Computed values

Bi2Al6Ti15As [Fmmm] by OFR2 => DOS within ~0.4 eV of EF 0.879 states/eV per atom
Mg3Al2SiO8 [Cm], +0.5% biaxial strain in the (010) plane by r²SCAN => atomic volume 9.9 Å³ per atom